Simulation summary

At the LAK level, Pt4SiGe in Pmn21 shows a N(E) within ~0.4 eV of EF of 0.177 states/eV per atom.
According to HISS, LiVIrAl in F-43m, No. 216 has a cell volume per atom of 13 Å^3/atom.